DFT results

Formula	Space group	Functional	Result
V₆Au₂CN	P4/mmm	r²SCAN	plasma frequency 2.24 eV; rms Fermi velocity 2.39 ×10⁵ m/s; resistivity times mean free path 25.2 ×10⁻¹⁶ Ω m²; lowest plasma frequency 1.67 eV; highest plasma frequency 2.47 eV; resistivity times mean free path along best axis 21.5 ×10⁻¹⁶ Ω m²
Rb₃TaTeSe₃	R3m	r²SCAN+rVV10	electron mass (in the ab plane) 1.6 m_e; electron mass (along c) 0.90 m_e